compound  space group  system  theory  remark  result
MgZn4Se4Te (010)  #44  6.1 Å film  r²SCAN  -  electron affinity 3.5 eV
Sr6PtBi2  #189  -  r²SCAN  -  formation energy -0.8 eV/atom
BaPdCu5P2  #123  neutral phosphorus vacancy (VP), 36-atom cell, from the pure elements  GGA-PBEsol  -  formation energy 2.0 eV
Ga3NAsSb  Imm2  (100) surface, 5.6 Å film  HSE06  doubtful: it includes the strain energy of another functional's geometry  surface energy 0.5 J/m2
ZrIrAs (100)  #44  4.1 Å film  r²SCAN  -  work function 4.4 eV
TiMo3  #65  neutral titanium vacancy (VTi), 36-atom cell  HSE06  -  density of states within about 0.4 eV of the Fermi level 0.594 states/eV per atom
Sc4RhPd2In  #166  -  r²SCAN+SOC  -  density of states within about 0.4 eV of the Fermi level 0.583 states/eV per atom
BaSrGeO4  #11  -  r²SCAN+D3(BJ)-ATM  -  formation energy -2.7 eV/atom
MgCu4P2  -  (001) surface slab, about 9 Å thick (on the ordered crystal's own axes), with Cd for the outermost Mg  HISS  -  calculated band gap 0.0 eV
AgCuHgGeS4  I-4  Zn substituting for Cu, 1 in 4  LDA  doubtful: it includes the strain energy of another functional's geometry  substitution energy 0.1 eV
Fe5AgGe2  #115  middle pair  HSE06  -  density of states within about 0.4 eV of the Fermi level 0.282 states/eV per atom; spin polarisation near the Fermi level -24.45 %; net spin moment of the cell 28.19 μB; largest spin moment on one atom 3.032 μB
Nb  #194  tantalum substitutional (TaNb) (16-fold site), 1 in 36  SevenNet-l3i5 (machine-learned potential)  -  substitution energy 0.2 eV
YFBr2  #71  isolated sheet, 3 layers  rev-vdW-DF2  -  ionization potential 7.6 eV
Mg2YAu2  #139  silver atom occupying a gold lattice site (AgAu), 1 in 10  MS0  -  density of states within about 0.4 eV of the Fermi level 0.505 states/eV per atom
Ti3TaC  #12  fluorine atom occupying a carbon lattice site (FC), 1 in 6  SOGGA11  doubtful: it includes the strain energy of another functional's geometry  substitution energy -0.3 eV
Mg2Y3Au3In  #8  mercury atom occupying a gold lattice site (HgAu) (next to 2 In, 4 Mg and 3 Y), 1 in 9  PET-OMat-S (machine-learned potential)  -  substitution energy 1.0 eV